Relaxed structures from a DFT study of these cases:
- a 2-atom Ti cluster on α-cristobalite SiO2(101) with 4.9 single silanols per nm²
- a single Ti adatom on α-cristobalite SiO2(101) with 4.9 single silanols per nm²
- a 3-atom Ti cluster on α-cristobalite SiO2(101) with 4.9 single silanols per nm²
- a 4-atom Ti cluster on α-cristobalite SiO2(101) with 4.9 single silanols per nm²
- a 5-atom Ti cluster on α-cristobalite SiO2(101) with 4.9 single silanols per nm²
- a 6-atom Ti cluster on α-cristobalite SiO2(101) with 4.9 single silanols per nm²

They can include metastable forms and reference structures, such as a clean host or a free molecule. Learned potentials proposed many of the starting structures, and made any amorphous part.

A slab (H16O64Si32Ti2, net moment 2 μB), relaxed in r2SCAN+rVV10 with the first 40 atoms held:
114
Lattice="12.8567 0 0 -2.0524 12.6918 0 0 0 26.8" pbc="T T F"
H 7.08 2.814 2
H 3.353 5.987 2
H -0.375 9.16 2
H 8.755 12.333 2
H 1.73 0.184 2.474
H 10.859 3.357 2.474
H 7.132 6.53 2.474
H 3.405 9.703 2.474
O 5.86 1.102 3.332
O 2.133 4.275 3.332
O 11.262 7.448 3.332
O 7.535 10.621 3.332
Si 6.589 2.542 3.355
Si 2.862 5.715 3.355
Si -0.866 8.888 3.355
Si 8.264 12.061 3.355
Si 2.254 0.294 3.843
O 9.267 0.518 3.774
Si 11.383 3.467 3.843
O 5.539 3.691 3.774
Si 7.656 6.64 3.843
O 1.812 6.864 3.774
Si 3.929 9.813 3.843
O 10.941 10.037 3.774
O 0 2.816 3.898
O 9.129 5.989 3.898
O 5.402 9.162 3.898
O 1.675 12.335 3.898
Si 5.232 0.017 4.345
O 2.383 1.84 4.29
Si 1.505 3.19 4.345
O 11.512 5.013 4.29
Si 10.634 6.363 4.345
O 7.785 8.186 4.29
Si 6.907 9.536 4.345
O 4.058 11.359 4.29
O 7.806 2.578 4.414
O 4.078 5.75 4.414
O 0.351 8.923 4.414
O 9.48 12.096 4.414
Si 9.1 1.724 4.84
Si 5.379 4.893 4.847
O 10.409 2.67 4.87
O 6.682 5.847 4.864
Si 1.648 8.06 4.858
O 2.952 9.018 4.864
Si 10.781 11.241 4.853
O -0.772 12.193 4.865
O 5.241 0.646 5.834
O 1.566 3.806 5.829
O 10.663 7 5.822
O 6.939 10.161 5.835
O 8.83 1.186 6.338
O 5.22 4.3 6.341
O 1.441 7.471 6.345
O 10.585 10.703 6.366
Si 4.658 0.372 7.313
O 0.182 2.135 7.301
Si 0.941 3.569 7.295
O 9.314 5.299 7.302
Si 10.087 6.737 7.297
O 5.546 8.454 7.255
Si 6.308 9.879 7.294
O 1.834 11.64 7.305
O -0.085 4.774 7.59
O 3.626 1.545 7.731
O 9.018 7.893 7.657
O 5.289 11.068 7.671
O 10.924 0.621 7.809
Si 9.448 1.254 7.822
Si 5.747 4.496 7.855
Si 1.978 7.617 7.87
Si -1.739 10.868 7.886
O 7.231 3.853 8.047
O 3.46 6.982 7.989
O -0.27 10.229 8.043
Si 12.39 1.076 8.342
O 9.637 2.822 8.312
Si 8.763 4.201 8.337
O 5.883 6.053 8.251
Si 4.974 7.395 8.346
O 2.108 9.181 8.261
O 5.862 0.394 8.388
O 2.124 3.587 8.397
O 11.267 6.776 8.378
O 7.487 9.865 8.408
Si 1.278 10.552 8.374
O -1.628 12.413 8.368
O 8.469 0.482 8.828
Si 3.441 2.743 8.816
O 4.737 3.715 8.833
Si -0.31 5.848 8.813
Si 8.833 9.05 8.77
O 10.087 10.063 8.843
Si 5.11 12.218 8.807
O 0.979 6.837 8.863
O 12.261 1.765 9.795
O 5.014 8.026 9.836
O 9.125 4.661 9.885
O 1.528 11.087 9.892
H 3.264 2.191 10.164
Ti 11.092 3.496 10.181
O -0.641 5.062 10.151
H 9.015 5.577 10.168
H 5.86 8.285 10.21
O 8.639 8.279 10.198
H 1.06 11.87 10.191
O 4.955 11.6 10.288
H 4.13 11.149 10.491
H 8.952 8.718 10.992
H 10.005 2.19 11.096
Ti 11.685 1.723 11.697
O 12.305 1.877 13.409
H -0.23 2.54 14.019

A slab (H16O64Si32Ti3), relaxed in r2SCAN+rVV10 with the first 40 atoms held:
115
Lattice="12.8567 0 0 -2.0524 12.6918 0 0 0 26.8" pbc="T T F"
H 7.08 2.814 2
H 3.353 5.987 2
H -0.375 9.16 2
H 8.755 12.333 2
H 1.73 0.184 2.474
H 10.859 3.357 2.474
H 7.132 6.53 2.474
H 3.405 9.703 2.474
O 5.86 1.102 3.332
O 2.133 4.275 3.332
O 11.262 7.448 3.332
O 7.535 10.621 3.332
Si 6.589 2.542 3.355
Si 2.862 5.715 3.355
Si -0.866 8.888 3.355
Si 8.264 12.061 3.355
Si 2.254 0.294 3.843
O 9.267 0.518 3.774
Si 11.383 3.467 3.843
O 5.539 3.691 3.774
Si 7.656 6.64 3.843
O 1.812 6.864 3.774
Si 3.929 9.813 3.843
O 10.941 10.037 3.774
O 0 2.816 3.898
O 9.129 5.989 3.898
O 5.402 9.162 3.898
O 1.675 12.335 3.898
Si 5.232 0.017 4.345
O 2.383 1.84 4.29
Si 1.505 3.19 4.345
O 11.512 5.013 4.29
Si 10.634 6.363 4.345
O 7.785 8.186 4.29
Si 6.907 9.536 4.345
O 4.058 11.359 4.29
O 7.806 2.578 4.414
O 4.078 5.75 4.414
O 0.351 8.923 4.414
O 9.48 12.096 4.414
Si 10.774 11.243 4.836
Si 9.103 1.718 4.852
O 10.409 2.669 4.865
Si 5.376 4.889 4.858
O 6.679 5.846 4.86
Si 1.654 8.069 4.858
O 2.955 9.025 4.861
O -0.771 12.183 4.874
O 5.165 0.687 5.819
O 1.634 3.807 5.815
O 6.961 10.168 5.824
O 10.677 6.918 5.871
O 8.903 1.128 6.345
O 5.176 4.315 6.349
O 10.489 10.684 6.327
O 1.469 7.576 6.382
O 0.08 2.163 7.175
Si 0.897 3.579 7.215
O 5.53 8.441 7.197
Si 4.6 0.449 7.316
O 9.158 5.26 7.264
Si 10.044 6.62 7.33
Si 6.304 9.86 7.258
O 1.81 11.677 7.299
O -0.104 4.823 7.425
O 5.27 11.038 7.615
O 9.085 7.877 7.683
O 3.571 1.57 7.834
Si 11.026 10.827 7.829
Si 9.399 1.294 7.876
Si 5.598 4.495 7.904
Si 1.916 7.725 7.934
O -0.352 10.201 7.939
O 10.899 0.707 8.053
O 7.07 3.85 8.148
O 3.405 7.152 8.149
O 5.872 0.414 8.305
Si 12.427 1.125 8.307
O 9.469 2.848 8.303
O 5.767 6.063 8.284
Si 1.142 10.641 8.327
O -1.627 12.393 8.278
O 1.973 3.573 8.426
Si 8.617 4.221 8.391
Si 4.969 7.457 8.367
O 1.994 9.285 8.424
O 7.472 9.859 8.378
O 11.146 6.508 8.517
Si 5.061 12.183 8.739
O 8.421 0.445 8.839
O 4.524 3.787 8.849
Si -0.284 5.74 8.773
O 0.862 6.904 8.822
Si 8.791 9.021 8.78
O 10.036 10.068 8.849
Si 3.336 2.643 9.107
O -0.014 1.644 9.777
O 5.204 8.194 9.807
O 0.979 11.453 9.786
O 8.809 4.885 9.872
O -0.203 4.785 10.046
H 6.1 8.141 10.166
O 8.455 8.355 10.225
O 4.695 11.492 10.162
H 1.805 11.722 10.217
Ti 1.504 0.351 10.3
H 9.684 4.771 10.258
H 4.9 10.554 10.254
O 4.627 1.719 10.427
H 5.45 2.22 10.389
Ti 1.096 3.298 10.36
H 8.811 7.476 10.394
Ti 3.043 1.938 11.516
H 1.988 3.402 11.989
H 2.131 0.406 12.059

A slab (H16O64Si32Ti4), relaxed in r2SCAN+rVV10 with the first 40 atoms held:
116
Lattice="12.8567 0 0 -2.0524 12.6918 0 0 0 26.8" pbc="T T F"
H 7.08 2.814 2
H 3.353 5.987 2
H -0.375 9.16 2
H 8.755 12.333 2
H 1.73 0.184 2.474
H 10.859 3.357 2.474
H 7.132 6.53 2.474
H 3.405 9.703 2.474
O 5.86 1.102 3.332
O 2.133 4.275 3.332
O 11.262 7.448 3.332
O 7.535 10.621 3.332
Si 6.589 2.542 3.355
Si 2.862 5.715 3.355
Si -0.866 8.888 3.355
Si 8.264 12.061 3.355
Si 2.254 0.294 3.843
O 9.267 0.518 3.774
Si 11.383 3.467 3.843
O 5.539 3.691 3.774
Si 7.656 6.64 3.843
O 1.812 6.864 3.774
Si 3.929 9.813 3.843
O 10.941 10.037 3.774
O 0 2.816 3.898
O 9.129 5.989 3.898
O 5.402 9.162 3.898
O 1.675 12.335 3.898
Si 5.232 0.017 4.345
O 2.383 1.84 4.29
Si 1.505 3.19 4.345
O 11.512 5.013 4.29
Si 10.634 6.363 4.345
O 7.785 8.186 4.29
Si 6.907 9.536 4.345
O 4.058 11.359 4.29
O 7.806 2.578 4.414
O 4.078 5.75 4.414
O 0.351 8.923 4.414
O 9.48 12.096 4.414
Si 9.093 1.723 4.844
Si 5.373 4.889 4.85
Si 1.656 8.071 4.846
O 10.411 2.659 4.871
O 6.682 5.839 4.866
O 2.957 9.023 4.862
Si 10.78 11.24 4.86
O -0.773 12.192 4.861
O 5.296 0.664 5.814
O 1.598 3.807 5.837
O 6.928 10.166 5.824
O 10.663 6.894 5.883
O 8.758 1.208 6.343
O 5.128 4.308 6.335
O 1.479 7.514 6.347
O 10.589 10.7 6.369
O 0.162 2.061 7.129
O 1.857 11.609 7.194
Si 4.671 0.343 7.258
Si 0.949 3.473 7.27
O 9.32 5.129 7.326
O 5.658 8.357 7.267
Si 6.359 9.819 7.289
Si 10.053 6.589 7.351
O 3.624 1.505 7.63
O -0.046 4.686 7.652
O 9.049 7.785 7.749
O 5.246 10.923 7.682
O 10.84 0.629 7.763
Si 9.339 1.198 7.835
O 7.144 3.725 7.924
Si 5.67 4.39 7.853
Si 2.025 7.695 7.86
Si 11.092 10.857 7.906
O 3.497 7.056 8.025
O -0.26 10.296 8.058
Si 12.322 1.088 8.228
O 5.837 5.93 8.336
O 2.106 9.239 8.322
O 7.567 9.885 8.341
O 5.858 0.333 8.355
Si 8.626 4.14 8.421
Si 5.047 7.342 8.374
Si 1.287 10.631 8.361
O -1.734 12.417 8.374
O 2.038 3.405 8.47
O 11.211 6.541 8.512
O 9.42 2.684 8.553
O 8.45 0.298 8.835
Si 3.401 2.575 8.828
O 4.651 3.612 8.829
Si -0.202 5.819 8.797
O 0.993 6.888 8.798
Si 8.833 8.995 8.847
O 10.127 9.973 8.841
Si 5.047 12.087 8.79
O 12.142 1.962 9.576
O 1.577 11.298 9.815
O 8.605 4.859 9.86
O 5.321 7.879 9.883
H 1.263 12.194 10.012
H 5.208 8.806 10.119
O 3.229 1.768 10.205
O 4.776 11.432 10.246
O -0.312 5.16 10.27
O 8.509 8.381 10.277
H 3.846 11.401 10.507
Ti 10.535 2.474 10.717
Ti 10.55 5.09 10.727
H 2.483 2.056 10.833
Ti 8.13 6.597 10.765
Ti -0.128 3.256 10.946
H 1.39 2.462 11.599
H 11.148 3.787 11.945
H 9.441 6.064 11.922
H 11.785 1.962 11.984

A slab (H16O64Si32Ti5, net moment 6 μB), relaxed in r2SCAN+rVV10 with the first 40 atoms held:
117
Lattice="12.8567 0 0 -2.0524 12.6918 0 0 0 26.8" pbc="T T F"
H 7.08 2.814 2
H 3.353 5.987 2
H -0.375 9.16 2
H 8.755 12.333 2
H 1.73 0.184 2.474
H 10.859 3.357 2.474
H 7.132 6.53 2.474
H 3.405 9.703 2.474
O 5.86 1.102 3.332
O 2.133 4.275 3.332
O 11.262 7.448 3.332
O 7.535 10.621 3.332
Si 6.589 2.542 3.355
Si 2.862 5.715 3.355
Si -0.866 8.888 3.355
Si 8.264 12.061 3.355
Si 2.254 0.294 3.843
O 9.267 0.518 3.774
Si 11.383 3.467 3.843
O 5.539 3.691 3.774
Si 7.656 6.64 3.843
O 1.812 6.864 3.774
Si 3.929 9.813 3.843
O 10.941 10.037 3.774
O 0 2.816 3.898
O 9.129 5.989 3.898
O 5.402 9.162 3.898
O 1.675 12.335 3.898
Si 5.232 0.017 4.345
O 2.383 1.84 4.29
Si 1.505 3.19 4.345
O 11.512 5.013 4.29
Si 10.634 6.363 4.345
O 7.785 8.186 4.29
Si 6.907 9.536 4.345
O 4.058 11.359 4.29
O 7.806 2.578 4.414
O 4.078 5.75 4.414
O 0.351 8.923 4.414
O 9.48 12.096 4.414
Si 5.382 4.9 4.837
Si 9.1 1.714 4.853
O 10.407 2.669 4.864
O 6.683 5.851 4.865
Si 1.649 8.066 4.857
O 2.953 9.019 4.863
Si 10.778 11.234 4.853
O -0.777 12.196 4.862
O 5.326 0.642 5.822
O 10.643 7.023 5.814
O 6.933 10.2 5.81
O 1.49 3.759 5.886
O 8.865 1.122 6.334
O 5.18 4.34 6.333
O 10.601 10.628 6.337
O 1.459 7.498 6.359
Si 4.625 0.37 7.233
O 5.493 8.534 7.219
O 1.738 11.682 7.186
O -0.053 2.19 7.346
Si 0.819 3.544 7.348
O 9.243 5.359 7.262
Si 10.009 6.79 7.278
Si 6.279 9.953 7.256
O 3.638 1.623 7.505
O 8.981 7.984 7.641
O 5.239 11.146 7.593
Si 5.72 4.573 7.837
O -0.064 4.803 7.804
Si 9.353 1.323 7.866
Si 1.961 7.72 7.886
Si 11.071 10.863 7.87
O 7.164 3.907 8.041
O 10.79 0.622 8.067
O 3.436 7.093 8.091
O -0.304 10.266 8.122
O 9.525 2.893 8.193
O 5.839 6.129 8.243
O 2.099 9.292 8.244
O -1.676 12.44 8.191
Si 1.238 10.651 8.346
O 5.715 0.392 8.422
Si 12.305 1.054 8.405
Si 8.713 4.277 8.356
O 11.205 6.819 8.358
Si 4.974 7.495 8.352
O 7.436 9.987 8.373
O 1.996 3.36 8.513
Si 3.486 2.711 8.664
O 8.291 0.587 8.841
O 4.633 3.814 8.774
Si 8.746 9.119 8.802
O 10.027 10.114 8.841
Si 5.008 12.24 8.764
Si -0.359 5.997 8.885
O 0.93 6.985 8.883
O 8.912 4.908 9.826
O 5.153 8.185 9.817
O 1.482 11.376 9.791
O 12.496 1.581 9.913
O 3.347 1.971 10.137
H 3.642 1.055 10.236
H 6.036 8.122 10.21
O 8.439 8.437 10.212
H 2.364 11.245 10.168
O 4.674 11.5 10.173
H 5.054 10.626 10.319
O -0.704 5.488 10.373
Ti 1.279 2.537 10.623
Ti 8.631 6.618 10.733
H 9.931 2.653 11.172
Ti 10.45 4.477 11.322
Ti 11.719 2.264 11.678
Ti 0.132 4.463 11.819
H 9.465 5.866 12.213
H 0.654 2.621 12.419
H 11.441 3.838 12.839

A slab (H16O64Si32Ti6), relaxed in r2SCAN+rVV10 with the first 40 atoms held:
118
Lattice="12.8567 0 0 -2.0524 12.6918 0 0 0 26.8" pbc="T T F"
H 7.08 2.814 2
H 3.353 5.987 2
H -0.375 9.16 2
H 8.755 12.333 2
H 1.73 0.184 2.474
H 10.859 3.357 2.474
H 7.132 6.53 2.474
H 3.405 9.703 2.474
O 5.86 1.102 3.332
O 2.133 4.275 3.332
O 11.262 7.448 3.332
O 7.535 10.621 3.332
Si 6.589 2.542 3.355
Si 2.862 5.715 3.355
Si -0.866 8.888 3.355
Si 8.264 12.061 3.355
Si 2.254 0.294 3.843
O 9.267 0.518 3.774
Si 11.383 3.467 3.843
O 5.539 3.691 3.774
Si 7.656 6.64 3.843
O 1.812 6.864 3.774
Si 3.929 9.813 3.843
O 10.941 10.037 3.774
O 0 2.816 3.898
O 9.129 5.989 3.898
O 5.402 9.162 3.898
O 1.675 12.335 3.898
Si 5.232 0.017 4.345
O 2.383 1.84 4.29
Si 1.505 3.19 4.345
O 11.512 5.013 4.29
Si 10.634 6.363 4.345
O 7.785 8.186 4.29
Si 6.907 9.536 4.345
O 4.058 11.359 4.29
O 7.806 2.578 4.414
O 4.078 5.75 4.414
O 0.351 8.923 4.414
O 9.48 12.096 4.414
O 10.407 2.689 4.845
Si 5.366 4.894 4.829
Si 10.772 11.23 4.831
Si 9.12 1.716 4.9
O 6.674 5.841 4.865
Si 1.647 8.059 4.86
O 2.951 9.02 4.867
O -0.779 12.182 4.864
O 1.667 3.879 5.789
O 10.69 7.023 5.819
O 5.166 0.591 5.87
O 6.871 10.147 5.851
O 5.035 4.298 6.287
O 10.517 10.527 6.264
O 9.084 1.227 6.435
O 1.446 7.48 6.359
O 0.173 2.225 7.083
Si 0.92 3.658 7.184
O 8.913 5.654 7.157
Si 4.444 0.345 7.296
Si 9.977 6.865 7.251
Si 6.232 9.94 7.317
O 1.607 11.619 7.284
O -0.134 4.848 7.39
O 5.413 8.544 7.35
O 9.169 8.213 7.602
O 3.464 1.572 7.689
Si 11.062 10.828 7.745
O 5.251 11.181 7.697
O 7.08 3.831 7.804
Si 5.609 4.489 7.772
O -1.462 12.399 7.807
O 9.663 3.276 7.918
Si 1.872 7.616 7.918
Si 9.549 1.6 8.031
O -0.418 10.042 8.038
O 11.038 0.762 8.052
Si 12.661 1.066 8.127
Si 8.525 4.449 8.161
O 5.759 6.048 8.175
O 3.358 7.024 8.157
O 1.976 9.18 8.339
O 1.989 3.64 8.406
O 11.073 6.622 8.415
Si 4.906 7.407 8.402
O 7.393 9.969 8.441
Si 1.093 10.528 8.366
O 5.566 0.29 8.467
O 8.111 0.935 8.641
Si -0.436 5.756 8.708
Si 4.992 12.412 8.697
Si 3.309 2.769 8.783
O 4.626 3.709 8.788
O 0.81 6.809 8.846
Si 8.794 9.245 8.78
O 9.955 10.387 8.849
O 0.131 1.423 9.663
O 8.617 4.917 9.701
O 1.22 11.264 9.815
O -0.702 4.755 9.937
O 5.101 7.956 9.919
Ti 10.222 3.518 10.189
H 6.006 8.113 10.21
O 8.559 8.489 10.198
Ti 11.045 0.954 10.324
O 3.007 2.25 10.288
O 5.215 12.077 10.297
H 9.043 7.673 10.356
H 0.846 10.813 10.574
Ti 8.663 1.334 10.723
H 3.618 1.633 10.696
Ti -0.15 3.026 10.845
H 4.664 11.447 10.766
Ti 8.051 3.797 11.328
H 10.097 0.534 11.938
H 9.835 4.176 12.014
Ti 10.566 2.4 12.366
H -0.416 2.87 12.675
